Simulation summary

ZrHfCSi, (110) slab, about 12 Å thick (on the ordered crystal's own axes), with Ti for the outermost Si / HSE06 hybrid DFT / net magnetic moment μ: 0.27 μ_B/atom